Computed values

With r2SCAN with HSE06 band edges, we obtain for Pᵢ in zincblende AlP (#216) a ZPL for capture of a valence-band hole (initial charge state 0) of 1.31 eV, a Franck-Condon shift d_FC for capture of a hole by a center of charge 0 of 0.78 eV, a ⟨ħω⟩ (h⁺ capture, initial q = 0) of 24 meV, a classical energy barrier for hole capture by multiphonon emission at charge 0 of 0.09 eV, a peak emission energy E_em for hole capture at charge 0 (if radiative) of 0.53 eV and a full width at half maximum of the emission band at room temperature for hole capture at charge 0 of 0.49 eV.